Calculated properties

Crystal	Case	Method	Remark	Bader charge of the kicked Si (before the kick) [e]	Mean Bader charge of the Ge bonded to it (before the kick) [e]	Mean Bader charge of the Si bonded to it (before the kick) [e]
Si₀.₅Ge₀.₅(100)-2×1:H (one per dimer atom) + O (3.3 per nm²)	recoil ejection of SiO2 from the surface, kick along the outward surface normal applied to SiO₂ as a unit, bridging ligands included, 1 Si-Ge, 1 Si-O and 2 O-Si surface bonds, Si 2.69 Å beneath the topmost atom, 1.22 nm² supercell, T = 0 K	r2SCAN	Bader's method divides the host's own bonds unreliably	2.57	0.02	1.71